First-principles data

LAK gives α-WC (+3% [11-20] uniaxial strain) an average DOS within approximately ±0.2 eV of the Fermi level of 0.123 states/eV per atom. DFT-LDA predicts that rhombohedral Ga3AsTe3 (R3m, no. 160) has an average DOS within approximately ±0.2 eV of the Fermi level of 0.271 states/eV per atom. DFT (PBEsol) predicts that tetragonal LuCuSn2 (P4/nmm, no. 129) (remark: doubtful) has an average DOS within approximately ±0.2 eV of the Fermi level of 0.361 states/eV per atom. WC gives cubic ZrPdAuPb (F-43m, no. 216) an average DOS within approximately ±0.2 eV of the Fermi level of 0.428 states/eV per atom and an average electron speed at the Fermi level of 6.617 10⁵ m/s. DFT-LDA predicts that tetragonal HfZr4Zn5 (P4/mmm, no. 123) has an average DOS within approximately ±0.2 eV of the Fermi level of 0.299 states/eV per atom. DFT (PBEsol) predicts that tetragonal Nb3B2 (P4/mbm, no. 127) (biaxial ε∥ = +2.4%, (001) plane) has an average DOS within approximately ±0.2 eV of the Fermi level of 0.275 states/eV per atom, an energy relative to the unstrained structure of 22.83 meV atom⁻¹ and an average in-plane stress (σxx + σyy)/2 (tensile > 0) of 12.39 GPa. DFT-LDA predicts that monoclinic Sr2MoAgO6 (C2/m, no. 12) has an average DOS within approximately ±0.2 eV of the Fermi level of 0.392 states/eV per atom. vdW-DF3-opt2 predicts that orthorhombic Ti3C2N (Immm, no. 71) (pressure: 3 GPa) has an average DOS within approximately ±0.2 eV of the Fermi level of 0.264 states/eV per atom. DFT (PBEsol) predicts that tetragonal FePd6Ni (P4/mmm, no. 123) has an average DOS within approximately ±0.2 eV of the Fermi level of 1.287 states/eV per atom, a spin polarization P close to the Fermi level of -47.81 % and a max. atomic spin moment ms of 3.292 μB. hybrid DFT (HSE06) gives monoclinic PdPt5 (C2/m, no. 12) an average DOS within approximately ±0.2 eV of the Fermi level of 1.137 states/eV per atom. DFT (r2SCAN) gives tetragonal La2Ir3NiP4 (P-4m2, no. 115) (applied [110]–[001] shear of +3.6%) (remark: doubtful: the cells may differ in a second way, such as a distortion that only some of them made, so their differences needn't come from the stated change) an average DOS within approximately ±0.2 eV of the Fermi level of 0.539 states/eV per atom, an energy relative to the unstrained structure of 5.617 meV atom⁻¹ and a stress in shear of 3.124 GPa. hybrid DFT (HSE06) predicts that trigonal HfMoCN (P3m1, no. 156) has an average DOS within approximately ±0.2 eV of the Fermi level of 0.225 states/eV per atom. r2SCAN+SOC gives tetragonal ZrNi2Si2 (I4/mmm, no. 139) an average DOS within approximately ±0.2 eV of the Fermi level of 0.549 states/eV per atom. DFT-LDA gives cubic TmMg3 (Pm-3m, no. 221) (in the TmIn3 lattice) an average DOS within approximately ±0.2 eV of the Fermi level of 4.836 states/eV per atom, an average electron speed at the Fermi level of 0.830 10⁵ m/s, a spin polarization P close to the Fermi level of -84.05 % and a max. atomic spin moment ms of 1.259 μB. DFT (r2SCAN) predicts that monoclinic Ti3Si5Ge (C2, no. 5) has an average DOS within approximately ±0.2 eV of the Fermi level of 0.390 states/eV per atom. MS-B86bl gives orthorhombic TaMoAsP (Imm2, no. 44) an average DOS within approximately ±0.2 eV of the Fermi level of 0.374 states/eV per atom and an average electron speed at the Fermi level of 4.894 10⁵ m/s.